crystal & space group & system & method & remark & result \\
\hline
trigonal Sc$_{3}$In$_{3}$Al$_{2}$N$_{8}$ & #156 & neutral indium vacancy, cell size N$_{atoms}$ = 32 & r2SCAN+rVV10 & - & calculated widest gap near the Fermi level 0.568 eV; calculated gap between filled and empty levels 0.568 eV \\
monoclinic ordered SnS$_{1.5}$Te$_{0.5}$ & #6 & germanium at the tin position (site 2 of 4), 1 out of 8 & r2SCAN+D3(BJ) & - & density of states within about 0.4 eV of the Fermi level 0.168 states/eV per atom \\
tetragonal CsKRb$_{2}$Ca$_{4}$As$_{4}$ & #107 & - & PET-OMAD-S (machine-learned potential) & - & shear modulus (Hill average) 10.47 GPa; Young's modulus (Hill average) 27.11 GPa; highest zone-centre vibration of the computed cell 246.1 cm⁻¹; energy of mixing from CsRbCa2As2 and KRbCa2As2 in the P4mm structure 0.661 meV/atom; Poisson's ratio (Hill average) 0.294; longitudinal speed of sound in a polycrystal 3.322 km/s \\
hexagonal Nb$_{2}$RuCo$_{3}$ & #194 & - & DFT-PBEsol & without LO-TO splitting & highest zone-center phonon frequency 353 cm⁻¹ \\
tetragonal Ir$_{3}$Pt & #123 & - & DFT-PBEsol & - & density of states within about 0.4 eV of the Fermi level 1.041 states/eV per atom \\
monoclinic Pb$_{2}$Mg$_{2}$As$_{2}$O$_{8}$ClF & #5 & - & HSE03 & - & calculated band gap 4.2 eV \\
Cs2CuAuCl2Br4 & I4/mmm & neutral Br vacancy, 30-atom cell, from the pure elements & DFT-PBEsol & - & formation energy 1.4 eV \\
tetragonal WFeIr$_{2}$ & #123 & - & DFT-PBEsol & - & lattice constant a 3.771 Å; lattice constant c 3.776 Å \\
Zn4SSe2Te & R3m & - & DFT (r2SCAN) & - & formation energy -0.8 eV per atom \\
orthorhombic RbCu$_{2}$I$_{3}$ & #62 & strontium at the rubidium position, 1 out of 8 & hybrid DFT (HSE06) & - & calculated widest gap near the Fermi level 3.214 eV; calculated gap between filled and empty levels 0.000 eV \\
monoclinic BaSr$_{3}$N$_{2}$FBr & #10 & - & SevenNet-0+D3(BJ) (machine-learned potential) & - & bulk modulus 49 GPa \\
tetragonal Mg$_{2}$Y & #141 & tantalum at the yttrium position, 1 out of 8 & hybrid DFT (HSE06) & - & density of states within about 0.4 eV of the Fermi level 0.689 states/eV per atom \\